BF3 adsorbed on amorphous Al2O3 with 7.2 F per nm², coverage 0.90 per nm², intact by r2SCAN+rVV10 (remark: one small patch, and a learned potential made the glass; the surface is metastable, as it has a lower form; a bond of the surface opens) => net Bader charge on the adsorbate -0.10 e, vacuum level shift on adsorption 0.65 eV